Simulation summary

When splitting off of C from adsorbed CH3C, leaving adsorbed CH3, on Si-terminated tetragonal WSi2(112) is calculated with rev-vdW-DF2, the C···C distance in the TS, breaking bond is 2.09 Å, the imaginary frequency of the transition state (magnitude, rigid slab) is 456 cm^-1, the q_ads(TS), net Bader charge is -1.94 e and the ZPE difference between transition state and initial state is -0.10 eV.

We ran DFT-LDA on O-deficient, N-doped tetragonal HfO2 (P42/nmc) with 6.25% N on anion sites and 3.12% compensating vacancies on O sites (Hf32O58N4 supercell, cell shape and volume relaxed to zero stress) (remark: the same calculation in r2SCAN+rVV10 missed its lab check; the tetragonal cell is distorted, and is tetragonal only on average) and found that its mean strain-clamped static permittivity, electronic plus ionic is 32.7, its lowest principal static dielectric constant at constant strain is 22.4, its second-largest principal static permittivity at constant strain is 34.8 and its largest principal static ε_r at constant strain is 41.1.

We ran scalar-relativistic r2SCAN on the Cl + Lu system (two neutral atoms in free space) (best candidate found for the electronic ground state) and found that its energy of the second-lowest electron configuration found relative to the lowest at r = 0.8 Å is 0.28 eV, its energy of the second-lowest electron configuration found relative to the lowest at r = 0.9 Å is 0.66 eV, its energy of the second-lowest electron configuration found relative to the lowest at r = 1 Å is 0.48 eV, its energy of the second-lowest electron configuration found relative to the lowest at r = 1.1 Å is 0.07 eV, its energy of the second-lowest electron configuration found relative to the lowest at r = 1.2 Å is 0.25 eV and its energy of the second-lowest electron configuration found relative to the lowest at r = 1.3 Å is 0.45 eV.

We ran ωB97X-D3(BJ) on gaseous CF3CHF⁻ (singlet, anion of: 1,2,2,2-tetrafluoroethyl radical) and found that its lowest F Hirshfeld atomic charge is -0.23 e, its highest Hirshfeld charge on any F atom is -0.14 e, its Hirshfeld group charge of CH is -0.41 e and its Hirshfeld charge of the C atom with no attached H is 0.10 e.

When the gas-phase reaction ZnCl2(NHMe2) → ZnCl2 + HNMe2 is calculated with a collision-limit estimate on PBE0-D3(BJ) (remark: not checked against measurements), the log10 of an upper bound on the high-pressure rate constant in s⁻¹ at 200 °C is 6.0, the log10 of an upper bound on the high-pressure rate constant in s⁻¹ at 300 °C is 8.0 and the log10 of an upper bound on the high-pressure rate constant in s⁻¹ at 400 °C is 9.3.

We ran DFT (PBEsol) on wurtzite AlN with Li on 4.17% of the cation sites and Ti on 8.33% of the cation sites (stress-free, one quasi-random Al42Ti4Li2N48 cell, uniform polarization reversal through the layered hexagonal structure) (remark: the same calculation in r2SCAN+rVV10 missed its lab check; real films switch at far lower fields) and found that its forward-switching intrinsic E_c, from the steepest gradient of the energy–polarization path is 19.0 MV/cm and its intrinsic coercive field for backward switching, from the steepest slope of the energy path is 18.7 MV/cm.

We ran PBEsol at r2SCAN's lattice on a Ba–N defect pair (Ba_Hf–N_O) in monoclinic HfO2 (charge +3, at a 3-fold site of O, C1 symmetry, local vibrational mode: the highest of 2, mainly a stretch of O-N) (remark: its lab check passed, but had no case like this) and found that its harm. freq. is 1365 cm^-1.

We ran ωB97X-D3(BJ) on gaseous Zr(OtBu)4 (name: tetrakis(tert-butoxo)zirconium) and found that its central atom–ligand distance d(Zr–O) is 1.930 Å, its smallest O–Zr–O bond angle is 109 deg and its θ_max(O–Zr–O) is 110 deg.

We ran HSE06 hybrid DFT on an O vacancy holding one H (charge 0; as H on metal; the missing O was bonded to 1 In and 3 Zn; nearest metals In at 1.6 Å, Zn at 2.2 Å, Zn at 2.3 Å, Zn at 3.0 Å and In at 3.2 Å) in amorphous InGaZnO4 (remark: not checked against measurements; a learned potential made the glass; it may ionize in a larger cell) and found that its energy of charge state q minus the mean energy of states q−1 and q+1 (q is never stable when positive) is 0.76 eV.

We ran r2SCAN+rVV10 on clean C54-TiSi2(001) with adsorbed TaF5 (0.64 intact molecules per nm²) (remark: the thin slab distorts; the surface is metastable, as it has a lower form; at best metastable, as a reacted form is lower in r2SCAN+rVV10) and found that its adsorbate net charge from Bader analysis is -0.99 e and its ΔWF on adsorption is 1.12 eV.

When the vacancy Frank partial in Ge [Fd-3m] (b = 1/3⟨111⟩, line direction ⟨110⟩, stacking fault on (111), lowest-energy core structure found, dislocation dipole array with core separation 16 Å) is calculated with HSE06 on r2SCAN geometries (remark: not checked against measurements; the cell has little or no gap, so it may not be converged; a split core, whose energy depends on the cell; an electronic state is unsure), the E_core + E_el + E_SF per unit length of dislocation is 0.875 eV/Å.

When the gas-phase ligand exchange SiH3N(CH3)2 + AlI3 → SiH3I + Al(N(CH3)2)I2 is calculated with ωB97X-D3(BJ), the new Si–I bond length in the first product is 2.42 Å, the Mayer bond order (MBO) of the newly formed Si–I bond in the first product is 1.14, the partial atomic charge (Hirshfeld) on Si in product 1 is 0.28 e, the Al-N bond length in the second product (bond formed by the reaction) is 1.76 Å, the Mayer bond order of the new Al-N bond in the second product is 1.26 and the q(Al) (Hirshfeld, second product) is 0.43 e.

We ran ωB97M-V//r2SCAN+rVV10 on the ligand transfer F* + SOCl2 → Cl* + SOFCl, which hands Cl to a top Si atom (originally bonded to 3 O and 1 F) on low-cristobalite SiO2(101) with 4.9 F per nm² (surface unit cell of 1.63 nm²) (remark: not checked against measurements) and found that its E_ads before reaction (negative = bound) is -0.36 eV, its energy of the separated products relative to the separated reactants is 0.34 eV, its reaction energy with products still adsorbed, relative to the separated reactants is 0.15 eV and its E_des(product) is 0.19 eV.

We ran LAK on r2SCAN geometries on a Zn atom (bonded to 4 O; 3.59 Å from the defect) at an O vacancy (charge 0; the missing O was bonded to 3 Ga; nearest metals Ga at 1.4 Å, Ga at 1.6 Å, Ga at 3.3 Å, Zn at 3.3 Å and Zn at 3.3 Å) in a-InGaZnO (In:Ga:Zn = 1:3:2) (remark: such values missed their lab check; a learned potential made the glass) and found that its ⁶⁷Zn NQCC (C_Q) is -9.8 MHz.

We ran HSE06 + Boltzmann transport with a constant mean free path on LiPt2 [Fd-3m] (r2SCAN structure) (remark: not checked against measurements) and found that its relative resistivity change in a transverse magnetic field (orbital effect, averaged over three axes, B times mean free path of 100 T nm) is 1.3 %, its relative resistivity change in a transverse magnetic field (orbital effect, averaged over three axes, B times mean free path of 1000 T nm) is 36 %, its longitudinal Lorentz-force magnetoresistance Δρ/ρ_0 (three-axis mean, B × mean free path = 100 T nm) is 0.69 % and its longitudinal Lorentz-force magnetoresistance Δρ/ρ_0 (three-axis mean, B × mean free path = 1000 T nm) is 14 %.

When a Co-for-C substitution in 4H-SiC (polytype 4H, site C(k), defect charge +1, Co relaxed off-site (akin to interstitial + adjacent vacancy), defect density 1e20 cm^-3, scattering by free carriers excluded, direction-averaged) is calculated with PBEsol (partly with r2SCAN force constants) + T-matrix and Boltzmann transport (remark: the same calculation in r2SCAN missed its lab check on dopants that give free carriers; the defect's scattering is probably a little low; from a small supercell, whose images affect the defect strongly; rough, as a distortion around the defect is nearly unstable), the κ_lat at 300 K with the defect modeled as a pure force-constant perturbation is 145 W/m·K.

We ran ωB97M-V//ωB97X-D3(BJ) on gaseous IrF4 (name: iridium tetrafluoride) and found that its Ir(5d) character of the attached electron's orbital at the anion's equilibrium geometry is 76 %, its F(2p) character of the attached electron's orbital at the anion's equilibrium geometry is 24 % and its root-mean-square (RMS) radius of the orbital occupied by the extra electron in the geometry-optimized anion is 1.3 Å.

We ran transition-state theory on r2SCAN+rVV10 on an isolated iridium adatom on the (100) surface of copper subjected to 3% tensile biaxial strain (remark: not checked against measurements; the prefactor is assumed, and may be tenfold off) and found that its Γ_ex per path for adatom exchange with a surface atom at 25 °C is 830000 s⁻¹, its Γ_ex per path for adatom exchange with a surface atom at 100 °C is 1.7e+07 s⁻¹, its Γ_ex per path for adatom exchange with a surface atom at 250 °C is 5.5e+08 s⁻¹ and its Γ_ex per path for adatom exchange with a surface atom at 400 °C is 3.7e+09 s⁻¹.

We ran PBEsol + Boltzmann transport with a constant mean free path on YPd2Sn [Fm-3m] (r2SCAN lattice parameters and atomic positions) (remark: not checked against measurements; the lattice has imaginary phonons at 295 K in one or more functionals) and found that its relative resistivity change in a transverse magnetic field (orbital effect, averaged over three axes, B times mean free path of 100 T nm) is 1.6 %, its relative resistivity change in a transverse magnetic field (orbital effect, averaged over three axes, B times mean free path of 1000 T nm) is 43 %, its longitudinal Lorentz-force magnetoresistance Δρ/ρ_0 (three-axis mean, B × mean free path = 100 T nm) is 1.2 % and its longitudinal Lorentz-force magnetoresistance Δρ/ρ_0 (three-axis mean, B × mean free path = 1000 T nm) is 27 %.

When a P atom (in Cl2P; bonded to 2 Cl, and to Si of the surface) of reacted PCl3 (split into Cl2P (on Si) and Cl (on Si)) on Si(100)-(2×1), with one H on each dimer atom (coverage 0.85 per nm²) is calculated with PBEsol ΔSCF on r2SCAN+rVV10 geometries (remark: its lab check passed, but had no case like this; other products may be lower; less sure, as electrons probably drifted into a level that the hole pulls down), the phosphorus 2p3/2 ionisation energy referred to the adsorbate-free surface's vacuum level after calibration against a single measured line is 136.13 eV.

When the reaction N(surface) + 3/2 F2(g) → 3 F(surface) + 1/2 N2(g) on rearranged form of amorphous Si3N4 with F and NH, after replacing 0.9 N per nm² by 3 F each (1.16 nm² cell) is calculated with HSE06//r2SCAN+rVV10 (remark: not checked against measurements; its edge-sharing tetrahedra may be unusually reactive; one patch of a glass that a learned potential made), the mean ΔE_rxn from zero up to this coverage is -11.85 eV.

When an additional lithium atom in the amorphous SiO2 matrix (in charge state +1, mean value across supercells) is calculated with RPA on r2SCAN's orbitals (remark: not checked against measurements; a learned potential made the glass; from 1 of 4 cells), the ΔE_m relative to r2SCAN for migration 10 Å from the lowest site is 0.04 eV.

When Co-doped tetragonal (P42/nmc) Hf0.5Zr0.5O2 with Co on 6.25% of cation sites and compensating vacancies on 3.12% of O sites (σ = 0, single SQS configuration, Hf15Zr15Co2O62) is calculated with DFT-LDA (remark: not checked against measurements; the gap is narrow, which makes responses unsure), the average ion-clamped dielectric constant ε_∞ is 5.44.

We ran rev-vdW-DF2 on *Al(CH3)2Cl → *Al(CH3)2 + *Cl on the Al/Sc-terminated Al3Sc(111) facet (remark: this method missed its lab check; no saddle, as the path falls straight to the products) and found that its barrier along the proposed path, relative to the adsorbed reactant is 0.09 eV and its top of the proposed energy profile, with the gas-phase reactant as the zero of energy is -1.34 eV.

We ran rev-vdW-DF2//r2SCAN+rVV10 on TiCl4 adsorbed on fluorinated wurtzite ZnO(0001), with 5.6 bridging F per nm² (0.92 intact molecules per nm²) (remark: not checked against measurements; partly dissociated, with a bond stretched by over 18%; the slab has an unscreened polarization field; a bond of the surface opens) and found that its adsorption energy (negative if bound) is -1.88 eV.

When an O vacancy near the interface of a HfO2 and SiO2 bilayer on Si(001), HfO2 outermost (bottom Si(001)/a-SiO2 interface #4, 0.9 Å into the a-SiO2, site bonded to 2 Si) is calculated with TASK (remark: one site in one model; shallow levels aren't counted), the equilibrium charge state for any Fermi level position in the Si gap is 0.00 e.

We ran r2SCAN-D4//ωB97X-D3(BJ) on gaseous TaMe3 (name: trimethyltantalum) (remark: not checked against measurements; a ground state's spin is unsure) and found that its vertical ionisation energy (VIE) is 6.32 eV, its AIE is 6.05 eV, its vertical electron affinity EA_v is 0.06 eV, its AEA is 0.20 eV and its VDE (anion) is 0.43 eV.

We ran r2SCAN ΔSCF on r2SCAN+rVV10 geometries on an N atom (bonded to 3 F, and to Ni of the surface) of intact adsorbed NF3 on clean NiSi(010) slab (Miller indices referred to the Pnma cell with b shortest) (at a coverage of 0.89/nm²) (remark: not checked against measurements; the thin slab distorts; the surface is metastable, as it has a lower form; at best metastable, as a reacted form is lower) and found that its E_B(N 1s) + Φ(adsorbate-free surface) − E_B(N 1s of N bonded to 3 F in gas-phase NF3) is -4.11 eV, its nitrogen 1s chemical shift (initial-state part, relative to nitrogen bonded to 3 F in NF3 vapour, after adding the work function of the surface without adsorbates) is 1.13 eV and its core-hole relaxation component of the nitrogen 1s binding energy shift relative to N bonded to 3 F in an isolated NF3 molecule, vacuum-aligned by adding the work function of the adsorbate-free slab is -5.24 eV.

We ran DFT-LDA on rutile TiO2 (coherent (101) epilayer on RhO2 substrate, SG P21/c) (remark: not checked against measurements) and found that its computed band gap is 1.85 eV.

We ran r2SCAN+rVV10 on Si(nPr)(OMe)3 adsorbed on amorphous Si2N2O with 1.7 NH2, 3.4 OH and 3.4 NH per nm² (0.85 intact molecules per nm²) (remark: not checked against measurements; one small patch, and a learned potential made the glass; the surface is metastable, as it has a lower form) and found that its adsorption energy (negative if bound) is -0.92 eV.

When Ba/Ta co-doped tetragonal ZrO2 (P42/nmc) with 3.12% Ba and 6.25% Ta on the cation sites (σ = 0, single SQS configuration, Zr29Ta2BaO64) is calculated with DFT (PBEsol) (remark: the same calculation in r2SCAN+rVV10 missed its lab check; the tetragonal cell is distorted, and is tetragonal only on average), the mean strain-clamped static permittivity, electronic plus ionic is 43.9, the lowest principal static dielectric constant at constant strain is 23.1, the second-largest principal static permittivity at constant strain is 51.2 and the largest principal static ε_r at constant strain is 57.4.

We ran HSE06 on r2SCAN geometries on a Zn atom (bonded to 5 O; 3.51 Å from the defect) at an O vacancy (charge +2; the missing O was bonded to 2 In and 2 Zn; nearest metals Zn at 2.0 Å, In at 2.4 Å, In at 2.4 Å, Zn at 3.0 Å and Ga at 3.4 Å) in amorphous In-Ga-Zn oxide (In:Ga:Zn = 1:1:2) (remark: such values missed their lab check; a learned potential made the glass; includes a lasting rearrangement of the glass) and found that its ⁶⁷Zn NQCC (C_Q) is -21.7 MHz.